Calculated properties

Formula, Space group, Theory, Result
ScPd2Si2, Cmc21, DFT (r2SCAN), plasma frequency 3.51 eV; rms Fermi velocity 4.04 ×10⁵ m/s; resistivity times mean free path 17.2 ×10⁻¹⁶ Ω m²; lowest plasma frequency 3.14 eV; highest plasma frequency 4.14 eV; resistivity times mean free path along best axis 12.8 ×10⁻¹⁶ Ω m²
ErTl, Pm3̄m, DFT (r2SCAN), plasma frequency 4.91 eV; rms Fermi velocity 5.77 ×10⁵ m/s; resistivity times mean free path 15.6 ×10⁻¹⁶ Ω m²
Pt₄Cu₅Al, P1̄, DFT (r2SCAN), plasma frequency 5.71 eV; rms Fermi velocity 6.95 ×10⁵ m/s; resistivity times mean free path 11.3 ×10⁻¹⁶ Ω m²; lowest plasma frequency 5.20 eV; highest plasma frequency 6.38 eV; resistivity times mean free path along best axis 9.57 ×10⁻¹⁶ Ω m²
CrRhAs, P6̄2m, DFT (r2SCAN), plasma frequency 1.80 eV; rms Fermi velocity 2.34 ×10⁵ m/s; resistivity times mean free path 40.2 ×10⁻¹⁶ Ω m²; lowest plasma frequency 1.32 eV; highest plasma frequency 2.51 eV; resistivity times mean free path along best axis 23.3 ×10⁻¹⁶ Ω m²
YSnTe, P4/nmm, r2SCAN+rVV10, plasma frequency 4.76 eV; rms Fermi velocity 7.25 ×10⁵ m/s; resistivity times mean free path 18.7 ×10⁻¹⁶ Ω m²; lowest plasma frequency 1.85 eV; highest plasma frequency 5.68 eV; resistivity times mean free path along best axis 13.8 ×10⁻¹⁶ Ω m²
Nb₂Mn₃Co, R3̄m, DFT (r2SCAN), plasma frequency 1.72 eV; rms Fermi velocity 1.31 ×10⁵ m/s; resistivity times mean free path 23.5 ×10⁻¹⁶ Ω m²; lowest plasma frequency 1.66 eV; highest plasma frequency 1.84 eV; resistivity times mean free path along best axis 21.2 ×10⁻¹⁶ Ω m²
Ru₂PdGa₃, P4/mmm, DFT (r2SCAN), plasma frequency 5.30 eV; rms Fermi velocity 6.76 ×10⁵ m/s; resistivity times mean free path 12.7 ×10⁻¹⁶ Ω m²; lowest plasma frequency 3.76 eV; highest plasma frequency 5.93 eV; resistivity times mean free path along best axis 10.1 ×10⁻¹⁶ Ω m²
SrMgIrZn₂, P4/mmm, DFT (r2SCAN), plasma frequency 4.70 eV; rms Fermi velocity 7.30 ×10⁵ m/s; resistivity times mean free path 18.8 ×10⁻¹⁶ Ω m²; lowest plasma frequency 4.52 eV; highest plasma frequency 4.79 eV; resistivity times mean free path along best axis 18.3 ×10⁻¹⁶ Ω m²
Hf2Zr3Fe2, C2/m, DFT (r2SCAN), plasma frequency 2.72 eV; rms Fermi velocity 2.32 ×10⁵ m/s; resistivity times mean free path 16.8 ×10⁻¹⁶ Ω m²; lowest plasma frequency 2.03 eV; highest plasma frequency 3.29 eV; resistivity times mean free path along best axis 12.0 ×10⁻¹⁶ Ω m²
Sc₈P₃OS₃, R3̄m, DFT (r2SCAN), plasma frequency 2.75 eV; rms Fermi velocity 3.66 ×10⁵ m/s; resistivity times mean free path 26.5 ×10⁻¹⁶ Ω m²; lowest plasma frequency 2.49 eV; highest plasma frequency 2.87 eV; resistivity times mean free path along best axis 24.4 ×10⁻¹⁶ Ω m²
La₂Ge₂Bi, P4/mbm, r2SCAN+rVV10, plasma frequency 3.38 eV; rms Fermi velocity 5.09 ×10⁵ m/s; resistivity times mean free path 23.2 ×10⁻¹⁶ Ω m²; lowest plasma frequency 2.83 eV; highest plasma frequency 4.27 eV; resistivity times mean free path along best axis 14.4 ×10⁻¹⁶ Ω m²
Y₂Pd₃Al₉, C2/c, DFT (r2SCAN), plasma frequency 1.88 eV; rms Fermi velocity 2.28 ×10⁵ m/s; resistivity times mean free path 34.4 ×10⁻¹⁶ Ω m²; lowest plasma frequency 1.73 eV; highest plasma frequency 2.10 eV; resistivity times mean free path along best axis 28.7 ×10⁻¹⁶ Ω m²
SrMg₂Zn₂Ge₂, R3̄m, DFT (r2SCAN), plasma frequency 3.57 eV; rms Fermi velocity 7.27 ×10⁵ m/s; resistivity times mean free path 30.4 ×10⁻¹⁶ Ω m²; lowest plasma frequency 2.68 eV; highest plasma frequency 3.94 eV; resistivity times mean free path along best axis 26.2 ×10⁻¹⁶ Ω m²
Hf₄Ni₁₅Ga, P4/mmm, DFT (r2SCAN), plasma frequency 1.87 eV; rms Fermi velocity 2.35 ×10⁵ m/s; resistivity times mean free path 48.3 ×10⁻¹⁶ Ω m²; lowest plasma frequency 1.10 eV; highest plasma frequency 2.16 eV; resistivity times mean free path along best axis 35.8 ×10⁻¹⁶ Ω m²
SrCu₄P₂, R3̄m, DFT (r2SCAN), plasma frequency 2.87 eV; rms Fermi velocity 4.56 ×10⁵ m/s; resistivity times mean free path 29.5 ×10⁻¹⁶ Ω m²; lowest plasma frequency 2.59 eV; highest plasma frequency 3.00 eV; resistivity times mean free path along best axis 26.3 ×10⁻¹⁶ Ω m²
BiSn3Se6, P21/m, r2SCAN+rVV10, plasma frequency 1.81 eV; rms Fermi velocity 4.49 ×10⁵ m/s; resistivity times mean free path 72.2 ×10⁻¹⁶ Ω m²; lowest plasma frequency 0.52 eV; highest plasma frequency 2.86 eV; resistivity times mean free path along best axis 30.6 ×10⁻¹⁶ Ω m²
ReGe₂, C2/m, DFT (r2SCAN), plasma frequency 1.81 eV; rms Fermi velocity 2.34 ×10⁵ m/s; resistivity times mean free path 38.7 ×10⁻¹⁶ Ω m²; lowest plasma frequency 1.33 eV; highest plasma frequency 2.44 eV; resistivity times mean free path along best axis 24.3 ×10⁻¹⁶ Ω m²
CaPtIn6, P4/mmm, DFT (r2SCAN), plasma frequency 5.05 eV; rms Fermi velocity 8.82 ×10⁵ m/s; resistivity times mean free path 18.3 ×10⁻¹⁶ Ω m²; lowest plasma frequency 4.80 eV; highest plasma frequency 5.17 eV; resistivity times mean free path along best axis 17.3 ×10⁻¹⁶ Ω m²
Y₂Ag₃Cd₃, R3m, DFT (r2SCAN), plasma frequency 4.35 eV; rms Fermi velocity 5.44 ×10⁵ m/s; resistivity times mean free path 15.8 ×10⁻¹⁶ Ω m²; lowest plasma frequency 4.29 eV; highest plasma frequency 4.45 eV; resistivity times mean free path along best axis 15.5 ×10⁻¹⁶ Ω m²
V₅Ru₆Ge, P2/m, DFT (r2SCAN), plasma frequency 1.70 eV; rms Fermi velocity 1.74 ×10⁵ m/s; resistivity times mean free path 32.9 ×10⁻¹⁶ Ω m²; lowest plasma frequency 1.32 eV; highest plasma frequency 2.19 eV; resistivity times mean free path along best axis 22.5 ×10⁻¹⁶ Ω m²
BaAlGe, P6̄m2, DFT (r2SCAN), plasma frequency 3.45 eV; rms Fermi velocity 5.34 ×10⁵ m/s; resistivity times mean free path 22.5 ×10⁻¹⁶ Ω m²; lowest plasma frequency 2.47 eV; highest plasma frequency 3.85 eV; resistivity times mean free path along best axis 18.2 ×10⁻¹⁶ Ω m²
ZrPdAu, I4mm, DFT (r2SCAN), plasma frequency 4.38 eV; rms Fermi velocity 5.89 ×10⁵ m/s; resistivity times mean free path 15.6 ×10⁻¹⁶ Ω m²; lowest plasma frequency 4.03 eV; highest plasma frequency 4.55 eV; resistivity times mean free path along best axis 15.0 ×10⁻¹⁶ Ω m²
Mg₂Ag₄ZnGa₂, C2/m, DFT (r2SCAN), plasma frequency 6.45 eV; rms Fermi velocity 10.3 ×10⁵ m/s; resistivity times mean free path 13.1 ×10⁻¹⁶ Ω m²; lowest plasma frequency 6.15 eV; highest plasma frequency 6.71 eV; resistivity times mean free path along best axis 11.8 ×10⁻¹⁶ Ω m²
La₃Ru₂Zn, P4/mmm, DFT (r2SCAN), plasma frequency 4.33 eV; rms Fermi velocity 4.62 ×10⁵ m/s; resistivity times mean free path 13.3 ×10⁻¹⁶ Ω m²; lowest plasma frequency 3.17 eV; highest plasma frequency 4.80 eV; resistivity times mean free path along best axis 10.8 ×10⁻¹⁶ Ω m²
SrLa₂, P3̄m1, DFT (r2SCAN), plasma frequency 1.77 eV; rms Fermi velocity 2.45 ×10⁵ m/s; resistivity times mean free path 40.9 ×10⁻¹⁶ Ω m²; lowest plasma frequency 1.68 eV; highest plasma frequency 1.95 eV; resistivity times mean free path along best axis 35.4 ×10⁻¹⁶ Ω m²
Sc₃Ni₂In₄, P6̄, DFT (r2SCAN), plasma frequency 2.91 eV; rms Fermi velocity 4.86 ×10⁵ m/s; resistivity times mean free path 29.5 ×10⁻¹⁶ Ω m²; lowest plasma frequency 1.01 eV; highest plasma frequency 4.83 eV; resistivity times mean free path along best axis 10.9 ×10⁻¹⁶ Ω m²
Ba₃In₈Sn₃, Immm, DFT (r2SCAN), plasma frequency 3.45 eV; rms Fermi velocity 6.24 ×10⁵ m/s; resistivity times mean free path 27.6 ×10⁻¹⁶ Ω m²; lowest plasma frequency 3.07 eV; highest plasma frequency 3.78 eV; resistivity times mean free path along best axis 22.8 ×10⁻¹⁶ Ω m²
Ag₂Au₅Zn₂In, P4/mbm, DFT (r2SCAN), plasma frequency 6.43 eV; rms Fermi velocity 10.4 ×10⁵ m/s; resistivity times mean free path 12.9 ×10⁻¹⁶ Ω m²; lowest plasma frequency 5.93 eV; highest plasma frequency 7.32 eV; resistivity times mean free path along best axis 10.6 ×10⁻¹⁶ Ω m²
FeAlB, Pmma, DFT (r2SCAN), plasma frequency 2.91 eV; rms Fermi velocity 3.14 ×10⁵ m/s; resistivity times mean free path 19.5 ×10⁻¹⁶ Ω m²; lowest plasma frequency 2.26 eV; highest plasma frequency 3.57 eV; resistivity times mean free path along best axis 14.0 ×10⁻¹⁶ Ω m²
Mg₅Pd₆P, Cmmm, DFT (r2SCAN), plasma frequency 4.93 eV; rms Fermi velocity 6.23 ×10⁵ m/s; resistivity times mean free path 13.4 ×10⁻¹⁶ Ω m²; lowest plasma frequency 4.65 eV; highest plasma frequency 5.11 eV; resistivity times mean free path along best axis 12.4 ×10⁻¹⁶ Ω m²
Hf₂VFe₅B₂, P4/mbm, DFT (r2SCAN), plasma frequency 2.21 eV; rms Fermi velocity 2.44 ×10⁵ m/s; resistivity times mean free path 26.4 ×10⁻¹⁶ Ω m²; lowest plasma frequency 2.14 eV; highest plasma frequency 2.34 eV; resistivity times mean free path along best axis 21.2 ×10⁻¹⁶ Ω m²
Ba₂AgAu₃Al₄, P4̄m2, DFT (r2SCAN), plasma frequency 3.98 eV; rms Fermi velocity 4.93 ×10⁵ m/s; resistivity times mean free path 16.6 ×10⁻¹⁶ Ω m²; lowest plasma frequency 3.15 eV; highest plasma frequency 4.33 eV; resistivity times mean free path along best axis 13.2 ×10⁻¹⁶ Ω m²